First-principles data

## scandium aluminum boride ScAl2B6 in Pbam, species: O2
r2SCAN meta-GGA results
−ΔE_rxn for O2 uptake: 10.97 eV per molecule
gravimetric O2 uptake in the first step: 4.4 %

## bismuth nickel selenide BiNiSe in P213, species: O2
r2SCAN+rVV10 results
−ΔE_rxn for O2 uptake: 4.81 eV per molecule
gravimetric O2 uptake in the first step: 0.8 %

## zirconium tantalum carbide ZrTa2C in Cmmm, species: O2
r2SCAN meta-GGA results
−ΔE_rxn for O2 uptake: 11.77 eV per molecule
gravimetric O2 uptake in the first step: 1.1 %

## Sc-Ta-Ru compound ScTaRu2 in Fm-3m, species: O2
r2SCAN meta-GGA results
−ΔE_rxn for O2 uptake: 10.66 eV per molecule
gravimetric O2 uptake in the first step: 5.6 %

## B20 manganese monosilicide in P213, species: O2
r2SCAN meta-GGA results
−ΔE_rxn for O2 uptake: 8.92 eV per molecule
gravimetric O2 uptake in the first step: 15.4 %